First-principles data

Task: estimate the r2SCAN+rVV10 result for Ti2Nb5C (space group C2/m).
Answer: ΔEf -0.24 eV per atom

Task: estimate the hybrid DFT (HSE06) result for Cs5AuSe2 (space group Imm2).
Answer: calculated Eg (direct) 2.66 eV, theoretical density 3.69 g/cm3 and decomposition energy ΔEd (compound minus competing phases) 40 meV per atom